When the Se(N) defect (next to 6 Sc) in Sc5AlN6 (C2/m) (site fraction 1/12) is calculated with PBE+D2 (remark: doubtful: it includes the strain energy of another functional's geometry), the ΔE_sub is 3.5 eV.

We ran SevenNet-0 (machine-learned potential) on Hf substituting for Ta in TaNbVN3 (P3m1) (1 in 4) and found that its ΔE_sub is -1.0 eV.

When Si substituting for Al (next to 4 As) in Al5P3As2 (I-4m2) (1 in 25) is calculated with r²SCAN, the ΔE_sub is 2.1 eV.

When the Hg(Ga) defect in GaAlO3 (R3c) (site fraction 1/8) is calculated with WC (remark: doubtful: it includes the strain energy of another functional's geometry), the ΔE_sub is 5.6 eV.